Calculated properties

* MoN₄Ti₂V [Cm]: PET-MAD-S 1.6 (machine-learned potential) (remark: without LO-TO splitting) highest Γ-point phonon frequency 645 1/cm